{"compound": "stannic sulfide (SnS2)", "space_group": "Fd-3m", "system": "I atom occupying a S lattice site (IS), 1 in 32", "method": "r2SCAN+D3(BJ)-ATM+SOC", "remark": "doubtful", "energy of substitution [eV]": 0.59}
{"compound": "Y-Sc-Pt compound YScPt2", "space_group": "P21/m", "system": "Ta atom occupying an Y lattice site (TaY), 1 in 8", "method": "DFT-LDA", "remark": "doubtful: it includes the strain energy of another functional's geometry", "energy of substitution [eV]": 1.83}